First-principles data

We ran r²SCAN+U on CdFeF6 (P-1) (element: Li) and found that its average binding energy Eb of Li in the voids of the host lattice is 6.28 eV/atom, its average lithium insertion voltage is 6.28 V, its volume expansion upon Li insertion is 6.7 %, its inserted Li per f.u. is 1 and its energy above competing phases after full Li insertion is 29 meV per atom.

When Rb3Au3Sb2 (R-3m) is calculated with PBE, the enthalpy of formation is -0.47 eV/atom.

When TlCr3O8 (C2/m) is calculated with r2SCAN, the theoretical VBM–CBM gap is 1.41 eV.

We ran HSEsol on BeGaBS4 (I-4) and found that its energy above the lowest-energy combination of other phases is 26 meV per atom.

We ran r²SCAN+rVV10 on Na3Mn2ZnP3 (P3m1) and found that its largest local moment is 3.90 μB, its magnetisation μ0M is 0.00 T, its Fermi-level spin polarization magnitude is 38 % and its energy advantage of parallel spin alignment over the best alternative arrangement is -374.2 meV per magnetic atom.

We ran r²SCAN+U on Tl2NiMnO6 (R3) and found that its theoretical min. direct gap is 1.37 eV.

We ran r²SCAN+rVV10 on VSe (P63/mmc) (no spin) and found that its enthalpy of formation is -0.60 eV/atom.

We ran r2SCAN on tetragonal palladium(II) fluoride and found that its modulus of rigidity (G) is 19.2 GPa and its elastic modulus is 54 GPa.